Simulation summary

| crystal | space group | experiment | method | formation energy [eV per atom] |
|---|---|---|---|---|
| Ce$_2$AsON | #119 | - | r²SCAN | -2.25 |
| Sr$_2$(BN$_2$)(N$_3$) | #166 | - | GGA-PBEsol | -0.75 |
| indium(II) sulfide | #225 | InS (Pnnm): formation enthalpy -138 kJ/mol | GGA-PBEsol | -0.45 |
| Na$_5$MgSnSb | #59 | - | r²SCAN+rVV10 | -0.41 |